Computed values

compound & space group & functional & result \\
\hline
Sc2NiPt & P4/mmm & r2SCAN & Sc 3d electron count per atom (filled states) 1.9; DOS-weighted average of E − EF over occupied Sc 3d states -2.62 eV; Ni 3d electron count per atom (filled states) 8.9; DOS-weighted average of E − EF over occupied Ni 3d states -1.90 eV; Pt 5d electron count per atom (filled states) 9.0; DOS-weighted average of E − EF over occupied Pt 5d states -4.11 eV \\
CaTi2O4 & I41/a & r2SCAN+U & Ti 3d electron count per atom (filled states) 2.1; mean energy of the filled titanium 3d states measured from the valence band edge -3.21 eV; O 2p electron count per atom (filled states) 5.1; mean energy of the filled oxygen 2p states measured from the valence band edge -4.69 eV \\
PSe & P2_1/c & r2SCAN+rVV10 & P 3p electron count per atom (filled states) 3.1; Se 4p electron count per atom (filled states) 4.2; mean energy of the filled selenium 4p states measured from the valence band edge -2.58 eV \\
Sr2ZnTaO6 & P21/c & r2SCAN & Zn 3d electron count per atom (filled states) 9.8; DOS-weighted average of E − EF over occupied Zn 3d states -4.82 eV; Ta 5d electron count per atom (filled states) 2.4; DOS-weighted average of E − EF over occupied Ta 5d states -3.46 eV; O 2p electron count per atom (filled states) 5.1; DOS-weighted average of E − EF over occupied O 2p states -1.99 eV \\
Rb3TlF6 & I4/mmm & r2SCAN & Rb 4p electron count per atom (filled states) 6.0; mean energy of the filled rubidium 4p states measured from the valence band edge -8.41 eV; Tl 6s electron count per atom (filled states) 0.6; mean energy of the filled thallium 6s states measured from the valence band edge -4.73 eV; Tl 6p electron count per atom (filled states) 0.5; mean energy of the filled thallium 6p states measured from the valence band edge -2.60 eV \\
SrFeSi4O10 & P4/ncc & r2SCAN+U & Fe 3d electron count per atom (filled states) 6.1; mean energy of the filled iron 3d states measured from the valence band edge -3.21 eV; Si 3p electron count per atom (filled states) 0.9; mean energy of the filled silicon 3p states measured from the valence band edge -6.39 eV; O 2p electron count per atom (filled states) 5.2; mean energy of the filled oxygen 2p states measured from the valence band edge -4.41 eV \\
RaMn2P2 & I4/mmm & r2SCAN & Mn 3d electron count per atom (filled states) 5.6; mean energy of the filled manganese 3d states measured from the valence band edge -2.94 eV; P 3p electron count per atom (filled states) 4.5; mean energy of the filled phosphorus 3p states measured from the valence band edge -2.85 eV \\
NH4V(HPO3)2 & Cmc21 & r2SCAN+U+rVV10 & P 3p electron count per atom (filled states) 1.5; mean energy of the filled phosphorus 3p states measured from the valence band edge -6.82 eV; O 2p electron count per atom (filled states) 5.0; mean energy of the filled oxygen 2p states measured from the valence band edge -4.33 eV \\